DFT results

Crystal; Case; Theory; Sphere-integrated magnetic moment on the Co after 117.78 fs [μ_B]; Sphere-integrated magnetic moment on the Co after 148.63 fs [μ_B]; Sphere-integrated magnetic moment on the Co after 194.07 fs [μ_B]
clean (0001)-oriented cobalt surface; recoil ejection of Co from the surface, kick 50° from the outward normal at a random open azimuth to the Co atom, which has 9 Co-Co bonds to the surface and is outermost, 0.63 nm² cell at 0 K, one trajectory after a recoil of 8.514 eV; r2SCAN molecular dynamics; 2.51; 2.53; 2.50